At the HSE06 on r²SCAN geometries level, the recoil ejection of HfF from the surface of fluorinated monoclinic HfO₂(001) (7.6 bridging fluorine atoms per square nanometre), modified by replacement of O with 2 fluorine atoms, 0.9 per square nanometre (kick along the outward surface normal applied to HfF as a unit, 3 Hf-O and 3 Hf-F surface bonds, Hf 1.70 Å beneath the topmost atom, 1.06 nm² supercell, T = 0 K) (remark: not checked against measurements) shows a rigid separation energy of neutral HfF from the surface (no atoms relaxed) of 21.03 eV. According to r²SCAN+rVV10 on r²SCAN geometries, the recoil ejection of H from the surface of HCl-modified H-Si(111) (originally one H on each top Si, 3.5 HCl/nm² added) (momentum imparted along the outward normal to H lying 0.20 Å below the uppermost atom and held to the surface by 1 H-Si bond, 1.15 nm² surface cell at 0 K) (remark: the same calculation in r2SCAN missed its lab check on differences between elements' cohesive energies) has an energy to remove a neutral H atom to infinity without relaxation of 3.84 eV.